compound  space group  case  theory  remark  result
CuAu-ordered AlAs$_{2}$Ga  -  Cr substituting for Al (Cr$_{Al}$), chemically ordered alloy  r2SCAN  -  chromium Bader net charge at a total defect charge of +1 1.03 e; chromium Bader net charge at a total defect charge of 0 1.02 e; chromium Bader net charge at a total defect charge of -1 0.93 e; chromium Bader net charge at a total defect charge of -2 0.76 e
tetragonal BaO$_{3}$Ti  -  Cr substituting for Ti (Cr$_{Ti}$)  r2SCAN  the perfect host is probably unstable at 0 K  chromium Bader net charge at a total defect charge of +2 2.24 e; chromium Bader net charge at a total defect charge of +1 2.15 e; chromium Bader net charge at a total defect charge of 0 2.03 e; chromium Bader net charge at a total defect charge of -1 1.86 e
tungstenite (S$_{2}$W)  P6$_{3}$/mmc  Cr substituting for W (Cr$_{W}$)  r²SCAN+rVV10  -  chromium Bader net charge at a total defect charge of 0 1.19 e; chromium Bader net charge at a total defect charge of -1 1.23 e